the gas-phase reaction Rh(iPr-amd)(CO)2 + H2 → RhH(CO)2 + HiPr-amd (iPr-amd: N,N'-diisopropylacetamidinato) was studied in transition-state theory on r²SCAN-D4//PBE0-D3(BJ) (remark: not checked against measurements; the saddle lies below the separated products; oxidative addition wasn't searched), where its log10 of the pseudo-first-order rate constant in s⁻¹ at 100 Pa of co-reactant and 200 °C equals -4.8 and its log10 of the pseudo-first-order rate constant in s⁻¹ at 100 Pa of co-reactant and 400 °C equals -2.2.

Within transition-state theory on ωB97M-V//PBE0-D3(BJ), the gas-phase reaction Sc(OMe)3 + NH3 → Sc(NH2)(OMe)2 + MeOH (remark: not checked against measurements; the saddle lies below the separated products; the reactants first form a complex; the barrier from the reactants' complex may be much higher) is found to have a log10 of the pseudo-first-order rate constant in s⁻¹ at 100 Pa of co-reactant and 200 °C of 0.0.

Within transition-state theory on CCSD(T)//PBE0-D3(BJ), the gas-phase reaction RuI3 + NH3 → RuI2(NH2) + HI (remark: not checked against measurements; the saddle lies below the separated products; the program warned about an electronic state; the products need a change of spin; the barrier from the reactants' complex may be much higher) is found to have a log10 of the pseudo-first-order rate constant in s⁻¹ at 100 Pa of co-reactant and 200 °C of -5.9, a log10 of the pseudo-first-order rate constant in s⁻¹ at 100 Pa of co-reactant and 300 °C of -4.2 and a log10 of the pseudo-first-order rate constant in s⁻¹ at 100 Pa of co-reactant and 400 °C of -3.1.